Computed values

Task: estimate the DFT-HSE06 result for B on Si's site in 3C-SiC (space group F-43m) (charge -1).
Answer: B–C interatomic distance (4 closest C neighbours) 1.76 Å and B–C stretching force constant for the 4 nearest C neighbors 3.1 eV/Å²